Calculated properties

bare GaAs(110), surface As atom (bonded to 3 Ga, and to Zr of the adsorbate; 0.2 Å below the adsorbate-free surface's top heavy atom) beside intact adsorbed Zr(NMe2)4, coverage 0.74 per nm² / r²SCAN ΔSCF on r²SCAN+rVV10 geometries (remark: its lab check passed, but had no case like this) / EB(As 3d5/2) − EB(substrate As 3d5/2) -0.40 eV / As 3d5/2 core-level shift excluding final-state screening, relative to the same line of the substrate -0.56 eV / As 3d5/2 XPS shift due to final-state effects, measured from the substrate's own peak 0.16 eV